Calculated properties

crystal	symmetry	system	method	result
Zr12In2BiSb	Fm-3, #202	-	DFT-PBEsol	D(E) averaged from about 0.4 eV below to about 0.4 eV above EF 1.201 states/eV per atom; mixing enthalpy with respect to Pm-3 Zr6InBi and Pm-3 Zr6InSb -5.369 meV atom⁻¹
NbRh	P4/mmm, #123	In substituting for Nb, substituted fraction x = 1/16	DFT-PBEsol	D(E) averaged from about 0.4 eV below to about 0.4 eV above EF 0.815 states/eV per atom
SrRhIrGe2	I-4m2, #119	neutral vacant Rh site, calculated in a cell of 25 atoms	HSEsol	D(E) averaged from about 0.4 eV below to about 0.4 eV above EF 0.246 states/eV per atom
InBiS2	R-3m	-	DFT (r2SCAN)	D(E) averaged from about 0.4 eV below to about 0.4 eV above EF 0.146 states/eV per atom
TaAlCo3Cu	R3m, #160	-	DFT-PBEsol	D(E) averaged from about 0.4 eV below to about 0.4 eV above EF 1.072 states/eV per atom; spin polarisation in the vicinity of the Fermi level -27.85 %; largest on-site spin moment 0.523 μB; mixing enthalpy with respect to F-43m TaAlCo4 and F-43m TaAlCu4 24.21 meV atom⁻¹
Zr6NO	P-31c, #163	F substituting for O, substituted fraction x = 1/4	DFT-PBEsol	D(E) averaged from about 0.4 eV below to about 0.4 eV above EF 0.707 states/eV per atom
Mn3Sn	P63/mmc	Cd substituting for Sn, 1 in 6	TM	D(E) averaged from about 0.4 eV below to about 0.4 eV above EF 1.039 states/eV per atom; spin polarisation in the vicinity of the Fermi level 19.72 %; total spin magnetic moment of the cell 30.75 μB; largest on-site spin moment 1.753 μB
Y3ZnN	Cmcm	(100) surface, 3.5 Å film	DFT-PBEsol	D(E) averaged from about 0.4 eV below to about 0.4 eV above EF 0.933 states/eV per atom
Hf5Rh4Zn	P4/mmm, #123	Nb substituting for Hf (site 1 of 3), substituted fraction x = 1/20	TASK	D(E) averaged from about 0.4 eV below to about 0.4 eV above EF 0.644 states/eV per atom
NbMoS2Se2	C2/m, #12	-	LDA (VWN)	D(E) averaged from about 0.4 eV below to about 0.4 eV above EF 0.556 states/eV per atom
AuAg14Bi	Amm2	neutral Ag vacancy (site 5 of 7), 32-atom cell	DFT (r2SCAN)	D(E) averaged from about 0.4 eV below to about 0.4 eV above EF 0.292 states/eV per atom
TiNbAl2	P4/mmm, #123	Hf substituting for Nb, substituted fraction x = 1/8	rev-vdW-DF2	D(E) averaged from about 0.4 eV below to about 0.4 eV above EF 0.653 states/eV per atom